Simulation summary

Calculations on Pd<sub>2</sub>Si<sub>2</sub>Y (I4/mmm) with r2SCAN+rVV10 yield a modulus of elasticity in shear of 61 GPa and a Young modulus of 161 GPa. With PBEsol, we obtain for Al<sub>2</sub>C<sub>3</sub>Hf<sub>5</sub> (R-3m) a modulus of elasticity in shear of 120 GPa and a Young modulus of 287 GPa.